First-principles data

* TlBiTe2 in R3m: r2SCAN volume 36 Å^3/atom
* LuAuSi in F-43m, temperature: 300, bands: hse06, carriers: holes, doping: 19: perturbation theory (r²SCAN) optical dielectric constant (AMSET input) 18.1
* hexagonal AlSi3C3 in P6_3/mcm: r2SCAN formation enthalpy 0.0 eV per atom
* monoclinic Cs2WO4 in C2/m: r2SCAN computed direct band gap 5.44 eV
* tetragonal SeS in P4/nmm: r²SCAN+rVV10 width of the transparency window above the lowest plasmon 3.39 eV, energy width of the hyperbolic regime 2.35 eV, C*ab 1, L* 88, CIELAB red–green component -1, yellowness (b*) 0.0
* orthorhombic BiAlS3 in Pnma: r2SCAN modulus of elasticity in shear 26 GPa, elastic modulus 65 GPa
* trigonal Be3PoTe2 in P3m1, temperature: 300: HSE06 lattice part of the thermal conductivity parallel to c at 300 K (Boltzmann transport theory, HSE06 hybrid DFT) 28.94 W/(m K)
* hexagonal Ta2AuC in P6_3/mmc: PBEsol volume 14 Å^3/atom
* trigonal Ti2VMo2C4(10-12) slab in P-3m1: PBEsol work function 3.9 eV
* CuPt-ordered InGaP2 in R3m: Boltzmann equation in r²SCAN off-diagonal share of the lattice thermal conductivity at 300 K from r2SCAN Boltzmann transport 0.00 %, lattice thermal conductivity anisotropy ratio κ_max/κ_min at 300 K (BTE, r2SCAN) 1.08, lattice thermal conductivity along the least conductive direction at 300 K (BTE, r2SCAN) 42.45 W/(m K), ⟨Γ/ω⟩ (phonon BTE, r2SCAN, 300 K) 0.50 %, average κL (r2SCAN, 300 K) 44.6 W/(m K)
* AgGaTe2 in I-42d: DD-r²SCANH with spin-orbit coupling DD-r²SCANH direct–fundamental gap difference Eg,dir − Eg 0.00 eV
* BeZnSnGeAs4 in I-4: HSE06 with spin-orbit coupling, on the junction's k-mesh computed Eg of the junction material (with SOC) 1.30 eV